HSE06@PBE run on tetragonal Al₄GaSb₅ (I4̄) finished: calculated smallest direct gap = 1.576 eV [measured: Al0.8Ga0.2Sb (alloy, F-43m): band gap 1.49 eV (300 K, cast ingot, p-type 8.6e17 to 2.8e18 cm-3, optical)]